r2SCAN+rVV10 gives the reaction Ru(EtCp)2 → C14H17Ru* + H* (by C-H scission, on the surface's metal atoms; Ru(EtCp)2 = bis(ethylcyclopentadienyl)ruthenium) at a full inhibitor layer of acetylacetone (enol) (bound by Hacac → C5H7O2* + ½ H2; 3.4 per nm²), less one molecule per cell, on pristine (100) surface of TiN (1.78 nm² supercell) (remark: its electronic state is in doubt) a Bader charge of the reacting Ti atom at the transition state of 1.92 e, a Bader charge of the reacting C atom at the transition state of 0.00 e and a Bader charge of the reacting H atom at the transition state of -0.45 e.